Computed values

compound; system; theory; remark; result
amorphous Al2O3 with 7.2 OH per nm²; "reaction [C6H5S]* + MoCl5 → Cl* + [C6H5S]MoCl4 at a full inhibitor layer of benzenethiol (bound by PhSH + OH* → C6H5S* + H2O; 2.7 per nm²), 1.11 nm² cell, gas at 10 Pa"; transition-state theory on optB88-vdW//r2SCAN+rVV10; "not checked against measurements; a higher saddle may lie on the way; a lower path may exist; from a constrained structure, not a true saddle; one patch of a glass that a learned potential made; the slab has a lower form; the top may be a constrained point on the way into the layer; with estimated vibrations"; "Arrhenius activation energy referenced to the adsorbed state at 400 °C 1.08 eV; log10(k/s⁻¹) from the adsorbed state at 400 °C 6.9; log10 of the reaction probability per impingement at T = 400 °C -0.2"
hydroxylated m-ZrO2(-111) with 4.5 bridging OH/nm²; "reaction [C6H6N]* + Ru(tmm)(CO)3 → [C6H6N]Ru(tmm)(CO)2* + CO (Ru(tmm)(CO)3 = tricarbonyl(trimethylenemethane)ruthenium) at a full inhibitor layer of aniline (bound by aniline + OH* → C6H6N* + H2O; 2.3 per nm²), at a gas pressure of 10 Pa, in a 1.33 nm² simulation cell"; transition-state theory on rev-vdW-DF2//r2SCAN+rVV10; "not checked against measurements; an unconfirmed saddle; with estimated vibrations"; "Arrhenius activation energy referenced to the adsorbed state at 250 °C 2.07 eV; log10(k/s⁻¹) from the adsorbed state at 250 °C -6.8; decadic logarithm of the reverse reaction rate constant, k in s⁻¹, at 250 °C 9.3; log10 of the reaction probability per impingement at T = 250 °C -17.7"
amorphous SiO2 with 4.1 OH per nm²; "reaction O-H* + Ru(PhEt)(Et-chd) → O-Ru(PhEt)(Et-chd·H)* (Ru(PhEt)(Et-chd) = (1-ethyl-1,4-cyclohexadiene)(ethylbenzene)ruthenium) at a full inhibitor layer of (dimethylamino)trimethylsilane (bound by SiMe3(NMe2) + H* → SiC3H9* + C2H7N; 2.8 per nm²), less one molecule per cell,, 1.45 nm² cell, gas at 10 Pa"; transition-state theory on ωB97M-V//r2SCAN+rVV10; "not checked against measurements; an unconfirmed saddle; one patch of a glass that a learned potential made; the slab has a lower form; with estimated vibrations"; "Arrhenius activation energy referenced to the adsorbed state at 250 °C 1.01 eV; log10(k/s⁻¹) from the adsorbed state at 250 °C 3.3; decadic logarithm of the reverse reaction rate constant, k in s⁻¹, at 250 °C 11.2; log₁₀ of the forward reaction rate per surface site (s⁻¹) at 250 °C, back reaction ignored -3.4"
non-crystalline Ta2O5 with 4.7 surface OH groups per square nanometer; reaction O-H* + Hf(NO3)4 → O-Hf(NO3)3* + HNO3, at a gas pressure of 10 Pa, in a 1.27 nm² simulation cell; transition-state theory on ωB97M-V//r2SCAN+rVV10; "r2SCAN+rVV10 missed its lab check on sticking probabilities; one patch of a glass that a learned potential made; the saddle may be that of another motion; the slab has a lower form"; "Arrhenius activation energy referenced to the adsorbed state at 250 °C 1.43 eV; log10(k/s⁻¹) from the adsorbed state at 250 °C 0.1; decadic logarithm of the reverse reaction rate constant, k in s⁻¹, at 250 °C 12.0; log10 of the reaction probability per impingement at T = 250 °C 0.0"